Simulation summary

rhombohedral MnNi₃TeSe₃ [R3m] by DFT-r2SCAN (remark: doubtful: the cells may be in different spin or electronic states, so their differences needn't come from the stated change) -> alloy formation enthalpy from the P4̄3m parent compounds MnNi₃Se₄ and MnNi₃Te₄ 22.15 meV per atom